First-principles data

Formula & Symmetry & Method & Remark & Enthalpy of formation [eV per atom] \\
\hline
trigonal CaMg2PAs & P3m1 & rSCAN & doubtful: it includes the strain energy of another functional's geometry & -1.14 \\
trigonal Ta2V2CN & P-3m1 & DFT-PBEsol & - & -0.80 \\